First-principles data

r²SCAN gives Hf6Fe16Si7 (Fm-3m) a D_calc of 9.34 g/cc, an energy relative to competing phases of 61 meV per atom, an energy of cohesion of 5.44 eV/atom and a density of states at the Fermi level of 0.69 per eV per atom. strained cells' levels (r2SCAN, without spin-orbit coupling) predicts that Pb2Te3 (C2/c, #15) has a DP constant for holes of 1.7 eV. r²SCAN gives stannite-type Cu2FeSe4Sn a D_calc of 5.58 g/cc, an energy relative to competing phases of 28 meV per atom and an energy of cohesion of 3.59 eV/atom. In experiments on Cu2FeSe4Sn (I-42m), the density is 5.59 g/cm³ (tetragonal, X-ray density). r2SCAN+rVV10 predicts that Ag2CdSiTe4 (I-42m, #121) (remark: without LO-TO splitting) has a top zone-centre optical mode of 352 cm-1. r²SCAN gives Ba5As2O2 (P4/mmm) a V/N of 31.1 Å3/atom. r²SCAN predicts that CaGa5O8 (F-43m) has a net magnetization of 0.00 μB/atom. r2SCAN+rVV10 gives 18R-Se2Sn a D_calc of 5.82 g/cc, an energy relative to competing phases of -67 meV per atom and an energy of cohesion of 3.40 eV/atom. Experiment gives Se2Sn (P-3m1) a cohesive energy of 3.03 eV per atom (heats of formation). Experiment gives Se2Sn (trigonal, P-3m1) a density of 6.01 g/cm³. r²SCAN gives the (121) surface of F3NaPb (Pnma, #62) a surface energy γ of 0.39 J/m².